Computed values

MnAlF5 (Cmcm) was studied in r2SCAN+U, where its elastic stiffness constant C44 equals 67.0 GPa, its elastic stiffness constant C55 equals 38.9 GPa and its elastic stiffness constant C66 equals 29.9 GPa. Within r2SCAN, BaMg6In6 (Immm) is found to have an elastic stiffness constant C44 of 25.8 GPa, an elastic stiffness constant C55 of 25.8 GPa and an elastic stiffness constant C66 of 26.2 GPa.